Computed values

hydroxylated α-Al2O3(0001), with 15.3 bridging OH per nm², reaction O-H* + WCl6 → O-WCl5* + HCl (first ligand exchange), 1.37 nm² cell by transition-state theory on r²SCAN+rVV10 (remark: this method missed its lab check on barriers; a higher saddle may lie on the way; the saddle covers only a later part of the step) → common logarithm of the rate constant in s⁻¹ for passing over the barrier from the start of the reaction path at 100 °C 10.5, common logarithm of the rate constant in s⁻¹ for passing over the barrier from the start of the reaction path at 200 °C 11.0, common logarithm of the rate constant in s⁻¹ for passing over the barrier from the start of the reaction path at 300 °C 11.3, common logarithm of the rate constant in s⁻¹ for passing over the barrier from the start of the reaction path at 400 °C 11.6